r2SCAN meta-GGA gives Ru replacing Si at the coincidence heterointerface of the tetragonal polymorph of MoSi2, (110) face, and the Ta-terminated (0001) face of WC-prototype TaN (substituting on the most compressed Si site, one solute atom per 0.71 nm², matched at 4:9 surface cells, rotated by 0.1°, TaN strained by 2.8% and 2.5%) (remark: not checked against measurements; an idealized interface, with no sites tried inside the TaN; may not be fully relaxed) a segregation energy relative to a substitutional site in bulk MoSi2 (negative = favorable segregation) of -0.54 eV.

optB88-vdW//rev-vdW-DF2 gives the reaction Ru(EtCp)2* → Ru(cyclo[C(CHCH3)CHCHCHCH])(EtCp)* + H* on Al-terminated RuAl(100) precovered with 13.6 H per nm² (supercell area of 1.61 nm²) (remark: the same calculation in rev-vdW-DF2 missed its lab check on clean surfaces' barriers; any barrier to entering the layer is left out) a transition-state energy referenced to the vapor-phase reactant of -0.72 eV.

PBEsol on r²SCAN geometries predicts that an yttrium-on-silicon substitution (YSi) in titanium disilicide (No. 70) (remark: not checked against measurements) has a solution energy of Y relative to bulk Y and bulk Si of 2.47 eV.

HSE06 hybrid DFT gives an indium interstitial defect (In_i) in rhombohedral perovskite lanthanum aluminum oxide (most stable configuration on the diffusion path) (remark: rough, as the host's stress is far from linear; depends on the cell's size; a rival form or path lies close; not checked against measurements) a trace of the relaxation volume tensor for q = +1, EF at the VBM of 31.8 Å³ and a relaxation volume for q = +1, EF at the CBM of 30.4 Å³.

ωB97M-V/SMD//B3LYP-D4 gives the first transition state in the aqueous cleavage of the Si-N bond of Si(SiH3)3-NHSiH3 (a cluster model of silicon-rich nitride) by F⁻ (3 further explicit waters, etchant at 1 mol/L, associative path; at this point: Si-F forms) a Si–N(leaving group) Wiberg bond index of 0.77, an IAO net charge q(Si) of the central atom of 0.56 e, an IAO charge on the leaving N of -1.13 e and a Wiberg bond index (WBI) for the incipient Si–F bond of 0.18.

r²SCAN on rescaled RPBE geometries gives a bromine interstitial defect (Br_i) in cobalt (No. 225) (ferromagnetic, other low-energy site, Br kicks out a host Co atom and occupies its site, Br coordinated by 9 Co, host Co displaced off lattice sites, 0.48 Å from the nearest ideal Co site) (remark: not checked against measurements; the small cell strains the interstitial, raising its energy; this functional tends to overestimate metals' moments) a site energy relative to the RPBE minimum, which has Br neighbouring 6 Co and displaced host Co, without zero-point correction of 0.36 eV.

r²SCAN on r²SCAN+rVV10 geometries gives a surface Hf atom (bonded to 4 O, and to Cl of the adsorbate; 0.9 Å below the adsorbate-free surface's top heavy atom) beside intact adsorbed SiMe3Cl on bare monoclinic HfO2(001) (coverage 0.95 per nm²) (remark: the surface is metastable, as it has a lower form; at best metastable, as a reacted form is lower; a bond of the surface opens) an initial-state Bader charge of Hf (no core hole) of 2.51 e and a Bader charge on Hf in the core-hole state, including the charge of the hole of 2.65 e.

transition-state theory on HSE06-D3(BJ)//r²SCAN+rVV10 predicts that the etch step (*Si)SiF3 → *SiF + SiF2(g) (SiF2 leaving; once the site has reacted with 2 HF) on H-covered Si(110) with one adatom bound to each topmost Si (cell area 1.25 nm²) (remark: r2SCAN+rVV10 missed its lab check on barriers; a lower path may exist) has a barrier-crossing rate constant at 25 °C, expressed as log10(k/s⁻¹) of -17.7, a barrier-crossing rate constant at 250 °C, expressed as log10(k/s⁻¹) of -4.3 and a barrier-crossing rate constant at 600 °C, expressed as log10(k/s⁻¹) of 2.9.

r2SCAN meta-GGA predicts that Be-doped GaAlAs2 (P-4m2, 3.12% of Al sites substituted, 3.4×10²⁰ cm⁻³) (ordered alloy phase, periodic dopants in the neutral charge state, undoped r2SCAN lattice vectors, spin-orbit effects omitted) (remark: the same calculation in HSE06 missed its lab check) has a rigid-band optical effective mass of the undoped host along the c axis at the same hole density of 0.465 m_0 and a Drude optical mass transverse to c for the rigid valence bands of the undoped host with the same number of holes of 0.469 m_0.

LC-ωPBE-D3(BJ)/SMD//B3LYP-D4 predicts that the cleavage of the Si–O bond by HF in water for the SiF3-OSi(OH)3 cluster model of SiO2 (no added explicit water, 1 mol L⁻¹ etchant, associative reaction path) (remark: this method missed its lab check; the change with temperature is unreliable) has a log₁₀(k_TST/s⁻¹) per bond (80 °C, [etchant] = 1 M) of -3.1.

optB88-vdW//rev-vdW-DF2 gives the reaction Ta((CH3)3CN)(HN(CH3)2)(N(CH3)2)2N* → Ta((CH3)3CN)(N(CH3)2)2N* + HN(CH3)2* on N-terminated ε-TaN(10-11) (remark: this method puts whole depositions too far uphill) a ΔE_rxn (species adsorbed separately) of -1.56 eV.

rev-vdW-DF2 gives H adsorbed on Si/Ti-terminated TiSi(210) (axes b < c < a, 1.0 H atoms/nm², most stable site) a largest atomic displacement in the host lattice of 0.14 Å and an elastic strain energy stored in the host lattice of 0.07 eV.

HSE06 hybrid DFT predicts that V_O defect in the interface region of SiO2 on Si(001) (d = 3.1 Å from interface 2 into a-SiO2, local coordination 2 × Si) (remark: one site in one model; one charge is only metastable; its rebonding leaves an atom further out short of a bond; the defect moves or rebonds away from this site; this method missed its lab check; includes rebonding) has a ΔQ (0/-1) of 11.2 amu^½ Å.

DD-RSH-CAM gives a calcium-on-niobium substitution (CaNb) in ζ-niobia (remark: this charge state isn't settled) a Ca dopant offset from the lattice site at q = -1 of 0.07 Å.

optB88-vdW//rev-vdW-DF2 predicts that SiH3SiH2 on the Ni-terminated (100) surface of δ-Ni2Si (axes b < a < c) bearing 13.4 Si atoms per nm² (supercell area of 1.05 nm²) (remark: the same calculation in rev-vdW-DF2 missed its lab check on clean surfaces; the surface itself rearranges; a bond is so stretched that an adsorbate may be little more than its pieces; the clean surface was searched harder than the layer) has an adsorption energy penalty vs. the clean surface (positive = weaker binding) of 1.42 eV.

ωB97M-V/C-PCM//B3LYP-D4 gives Si–O bond cleavage in Si(OH)3-OH by H2O in the aqueous phase (associative mechanism, in pure water, 2 extra water molecules treated explicitly) (remark: this method missed its lab check; the change with temperature is unreliable) a log10 of the per-bond transition state theory rate in s⁻¹ at 80 °C in pure H2O of -4.3 and a log10 of the per-bond transition state theory rate in s⁻¹ at 160 °C in pure H2O of -2.9.

r2SCAN meta-GGA predicts that a Ga atom (bonded to 5 O; 3.68 Å from the defect) at an O vacancy holding one H (charge +1; as H on metal; the missing O was bonded to 2 In and 2 Zn; nearest metals Zn at 2.0 Å, In at 2.1 Å, In at 2.1 Å, Ga at 3.7 Å and Ga at 3.7 Å) in amorphous oxide with a metal composition of In:Ga:Zn = 5:1:6 (remark: not checked against measurements; a learned potential made the glass; includes a lasting rearrangement of the glass; without the cell's charged background, about 0.2 eV higher per unit of positive charge; with the core hole its sign may differ) has a Ga 1s binding energy shift in the initial-state approximation, relative to the Ga mean in the pristine film of -0.39 eV and a ΔEB(Ga 1s, initial state) with respect to the same site in the defect-free cell of -0.05 eV.

rev-vdW-DF2 gives Ru(acac)2(CO)2(ads) → Ru(acac)2(CO)(ads) + CO(ads) on Zn-precovered Ru(0001) (15.7 Zn/nm²) (1.59 nm² cell, acac: acetylacetonate) a dTS(Ru-C), breaking bond of 2.47 Å, an absolute value of the transition-state imaginary frequency, frozen slab of 125 1/cm, a total net Bader charge of the adsorbed species in the TS geometry of -0.79 e and a change in forward activation energy on including zero-point energy of -0.09 eV.

DD-RSH-CAM gives a chromium-on-yttrium substitution (CrY) in YAG (yttrium aluminum garnet) (remark: this method missed its lab check on levels) a PL band width W(300 K) for hole capture by the -1 state of 0.84 eV.

r2SCAN meta-GGA gives a Ga atom (bonded to 4 O; 3.11 Å from the defect) at an O vacancy with one H 4.0 Å away (charge +1; as H on metal; the missing O was bonded to 1 In and 2 Zn; the metals nearest to the vacant site are Zn at 1.8 Å, In at 2.2 Å, Zn at 2.3 Å, In at 2.8 Å and Ga at 3.1 Å) in melt-quenched amorphous InGaZnO4 (quench rate 270 K/ps) (remark: not checked against measurements; a learned potential made the glass; includes a lasting rearrangement of the glass; without the cell's charged background, about 0.2 eV higher per unit of positive charge; with the core hole its sign may differ) a Ga 1s binding energy shift in the initial-state approximation, relative to the Ga mean in the pristine film of 0.01 eV and a ΔEB(Ga 1s, initial state) with respect to the same site in the defect-free cell of 0.51 eV.

rev-vdW-DF2 predicts that Ti in place of one Zr atom 1.1 Å below the Si-terminated ZrSi2(021) surface (axes c < a < b) (remark: this method missed its lab check on pure metals) has a formation energy of substitutional Ti on the Zr site (referenced to the elemental solids) of 0.52 eV and an impurity segregation energy, E(this site) − E(same site type 4.6 Å deep) of -0.04 eV.

HSE06 + one-dimensional multiphonon theory predicts that a strontium-site vacancy (VSr) in antiferrodistortive strontium titanium oxide (N↑ − N↓ equivalent to 1 μB at q = -1 and 0 μB at q = -2) (remark: one charge is never the lowest (negative U); depends on the cell's size; may include a distortion of the host itself; from an extrapolated curve; other routes probably dominate; such values missed their lab check badly, and real capture can be far faster) has a direct non-radiative multiphonon capture cross-section for holes at 300 K, defect initially in charge state -2 of 2.7e-17 cm², a direct non-radiative multiphonon capture cross-section for holes at 150 K, defect initially in charge state -2 of 7.7e-19 cm², a direct non-radiative multiphonon capture cross-section for holes at 450 K, defect initially in charge state -2 of 1.2e-16 cm², a Cp (300 K, direct multiphonon capture, defect charge q = -2 before capture) of 1.8e-10 cm³/s and an activation energy of the hole capture cross section near 300 K for charge state -2 of 0.11 eV.

CCSD(T)//ωB97X-D3(BJ) gives the gas-phase ion-pair formation e⁻ + SiMe2F(NHSiMe3) → SiMeF(NHSiMe3)⁺ + CH3⁻ + e⁻ (remark: not checked against measurements) a thermochemical onset at 0 K of 10.03 eV.

transition-state theory with Eckart tunneling on r²SCAN-D4//ωB97X-D3(BJ) gives the reaction of ZnCl2 with Si2Cl6 to form Zn(SiCl3)Cl and SiCl4 in the gas phase (remark: not checked against measurements) a base-10 logarithm of the limiting high-pressure rate constant k∞ in cm³ molecule⁻¹ s⁻¹ at 100 °C of -34.2, a base-10 logarithm of the limiting high-pressure rate constant k∞ in cm³ molecule⁻¹ s⁻¹ at 200 °C of -30.0, a base-10 logarithm of the limiting high-pressure rate constant k∞ in cm³ molecule⁻¹ s⁻¹ at 300 °C of -27.1 and a base-10 logarithm of the limiting high-pressure rate constant k∞ in cm³ molecule⁻¹ s⁻¹ at 400 °C of -25.2.